Calculated properties

r²SCAN run on PtAu2Zn8 (space group C2/m, no. 12) finished: Pt 5d electron count per atom (filled states) = 9.4, occupied Pt 5d band center relative to the Fermi level = -3.55 eV, Au 5d electron count per atom (filled states) = 9.8, occupied Au 5d band center relative to the Fermi level = -5.23 eV, Zn 3d electron count per atom (filled states) = 10, occupied Zn 3d band center relative to the Fermi level = -7.67 eV